According to HISS, the (100) facet of iridium copper oxide (Ir2CuO6) (space group No. 136) (slab thickness = 4.5 Å) (remark: doubtful: it includes the strain energy of another functional's geometry) has a specific surface energy of 1.63 J/m2.

At the DFT-HSE06 level, KScSeTe(11-20) (space group No. 160) (slab thickness = 4.1 Å) shows a calculated band-gap energy of 2.98 eV.

At the PET-MAD-S 1.6 (machine-learned potential) level, the Hf_Zr defect in Mg-Sc-Zr compound MgSc2Zr (space group No. 123) (1 in every 8 substituted) shows a substitutional energy of 0.12 eV.

At the DFT-PBEsol level, the Ca-Zn-Cd compound Ca3Zn3Cd (space group No. 44) shows a volume per atom of 24.4 A^3/atom.

At the HSEsol level, a (100)-oriented film of EuZnSbF (~8 Å thick, outermost Sb replaced by Bi) shows a net spin moment of 1.75 μB per atom.

According to DFT-HSE06, the Y-Sc-Pd compound YScPd2 (space group No. 71) has a calculated band-gap energy of 0.00 eV.

According to DFT-PBEsol, P substituting for N (site 2 of 3) in Ti8N4O (space group P-4m2) (1 in 8) has a substitutional energy of 3.67 eV.

At the vdW-DF3-opt2 level, the (001) surface of Cu2HfS2Se (space group C2/m) (13.3 Å film) shows a calculated minimum direct energy gap of 0.695 eV.

At the DFT-PBEsol level, the (110) facet of Mo-Mn-Al compound MoMn2Al (space group No. 225) (slab thickness = 6.2 Å) shows a DOS near E_F (about ±0.2 eV) of 0.894 states/eV per atom, a spin polarization near the Fermi level of -14.99 % and a largest atomic spin magnetic moment of 2.104 μ_B.

At the HSE06+D3 level, an isolated sheet of lead manganese bromide (PbMnBr4) (space group No. 10) (3L) shows an energy of cleavage of 0.14 J/m2.

At the DFT-PBEsol level, the (11-20) surface of CsRbO (space group R3m) (4.1 Å film) shows a calculated minimum direct energy gap of 0.818 eV.

According to BEEF-vdW, a sheet of Zr3NbTe8 (space group R-3m) (1 layer) has a calculated band-gap energy of 0.00 eV.

At the HSE06+D3(BJ) level, the Ta_W^{×} defect (site 2 of 2) in tantalum tungsten selenide (TaW3Se8) (space group No. 44) (24-atom cell, μ_i = μ_i(pure element)) (remark: doubtful: it includes the strain energy of another functional's geometry) shows a formation enthalpy of -1.00 eV.

According to r2SCAN+SOC, the (100) facet of Mn-Zn-Ga compound Mn5ZnGa2 (space group No. 139) (slab thickness = 3.8 Å) (remark: doubtful: it includes the strain energy of another functional's geometry) has a specific surface energy of 1.53 J/m2.

At the DFT-PBEsol level, the La-Rh compound LaRh2 (space group No. 194) shows a DOS near E_F (about ±0.4 eV) of 0.710 states/eV per atom.

At the DFT-r2SCAN level, a neutral vanadium-on-gallium antisite in vanadium gallium carbide (V6Ga2C) (space group No. 139) (supercell size: 36 atoms) (remark: doubtful: the average over energy may be far from the value at the Fermi level itself, and can even change the other way) shows a DOS near E_F (about ±0.4 eV) of 0.755 states/eV per atom.

At the EV93 level, the Al_Cu^{×} defect (next to 3 Al, 6 Cu and 3 Ni) in Ni-Cu-Al compound NiCu2Al2 (space group No. 160) (supercell size: 35 atoms) shows a DOS near E_F (about ±0.4 eV) of 0.476 states/eV per atom.

At the r2SCAN+rVV10 level, the P_Se defect in Ag2Bi2O2SSe (space group No. 99) (1 in every 4 substituted) shows a calculated largest energy gap near the Fermi level of 0.381 eV and a calculated energy separation between the highest filled and lowest empty states of 0.000 eV.

According to HSEsol, a (010)-oriented film of vanadium nickel phosphide (V4Ni2P3) (~10 Å thick ({10-10} of the parent hexagonal lattice), outermost V replaced by Ta) has a DOS near E_F (about ±0.2 eV) of 0.464 states/eV per atom.

At the PET-MAD-S 1.6 (machine-learned potential) level, In4PAs3(100) (space group No. 31) (slab thickness = 6.4 Å) shows a specific surface energy of 0.66 J/m2.

At the SCAN+rVV10 level, the (100) surface of AgZnPO4 (space group I-4) (7.7 Å film) (remark: doubtful: it includes the strain energy of another functional's geometry) shows a specific surface energy of 0.74 J/m2.

According to r2SCAN+SOC, Hf4C2AsSe(11-20) (space group No. 187) (slab thickness = 8.5 Å) (remark: doubtful: it includes the strain energy of another functional's geometry) has a specific surface energy of 2.19 J/m2.

At the DFT-PBEsol level, a (010)-oriented film of Fe-Ni compound Fe5Ni (slab thickness ca. 15 Å, Miller indices {110} referred to the underlying cubic lattice) (remark: not the ground state; doubtful) shows a net spin moment of 0.63 μB per atom.

At the DFT-PBEsol level, the (110) facet of Ta-W-Mo compound Ta2WMo (space group No. 123) (slab thickness = 9.1 Å) shows a DOS near E_F (about ±0.2 eV) of 0.850 states/eV per atom.

According to DFT-r2SCAN, the (001) surface of MgY6Ru5 (space group Immm) (7.2 Å film) has a specific surface energy of 1.70 J/m2.

According to PBEsol+D3, Ca2LaSbO6(001) (space group No. 14) (slab thickness = 12.3 Å) (remark: doubtful: the cells may differ in a second way, such as a distortion that only some of them made, so their differences needn't come from the stated change) has a valence band maximum below the vacuum level of 3.91 eV.

At the DFT-PBEsol level, the Nb_W defect in zinc tungsten fluoride (ZnWF6) (space group No. 148) (1 in every 4 substituted) shows a DOS near E_F (about ±0.4 eV) of 1.004 states/eV per atom.

At the r2SCAN+D3(BJ)-ATM level, the (001) facet of potassium uranium oxide (K2UO4) (space group No. 139) (slab thickness = 6.6 Å) shows a valence band maximum below the vacuum level of 4.10 eV.

At the DFT-r2SCAN level, AgCu2PSe4(100) (space group No. 121) (slab thickness = 11.4 Å) shows an electron affinity (EA) of 4.29 eV.

At the DFT-PBEsol level, the (010) surface of CoNiAs (space group Pnma) (5.2 Å film) shows a work function of 4.71 eV.

According to DFT-r2SCAN, an isolated sheet of GeAs2Te4 (space group No. 166) (1 ML) has an electron band mass of 0.06 m₀.

At the PET-MAD-S 1.6 (machine-learned potential) level, the Mg-Pt-Pd-Zn compound Mg4Pt2PdZn (space group No. 12) shows a volume per atom of 15.8 A^3/atom.